Compound & Space group & Theory & Largest single-site spin moment (m_max) [μ_B] \\
\hline
KNaGdTaO5 & P4/nmm & EV93 & 6.748 \\